DFT results

ferroelectric o-phase (Pca21) Hf₀.₅Zr₀.₅O₂ (001) layer between two grounded W (110) contacts, thickness 8 cation layers, ordered alloy, bcc-W strained to the film's in-plane lattice, single domain, abrupt interfaces, cubic fluorite as the polarization reference, top interface enriched by 1/6 O per outermost cation, polarization pointing up; RPBE on r2SCAN+rVV10 geometries (remark: not checked against measurements; includes any change in the interface's reconstruction); energy relative to the stoichiometric interface (O₂ reference at 0 K, uncorrected): -3.65 eV per O added
shorted metal-ferroelectric-metal structure of Pca2_1 Hf₀.₅Zr₀.₅O₂(001) with Ti-terminated TiN(111) as top and bottom electrodes, thickness 8 cation planes, ordered alloy, NaCl-type TiN strained to the film, abrupt single-domain model, cubic fluorite as the polarization reference, top interface with 1/6 additional O per outermost cation, polarization down (away from the top); PBEsol with a finer k-mesh on r2SCAN+rVV10 geometries (remark: not checked against measurements; the film became distorted at an interface; the reference film became distorted at an interface; includes any change in the interface's reconstruction); energy relative to the stoichiometric interface (O₂ reference at 0 K, uncorrected): -5.19 eV per O added
ferroelectric o-phase (Pca21) Hf₀.₅Zr₀.₅O₂ (111) layer between two grounded Ru (0001) contacts, 6 cation planes thick, ordered alloy, hcp Ru strained to fit the film, abrupt single-domain model, polarization counted from cubic fluorite, with 1 O added for each outermost cation at its top interface, polarized toward the top interface; PBEsol with a finer k-mesh on r2SCAN+rVV10 geometries (remark: not checked against measurements; includes any change in the interface's reconstruction); energy relative to the stoichiometric interface (O₂ reference at 0 K, uncorrected): -2.56 eV per O added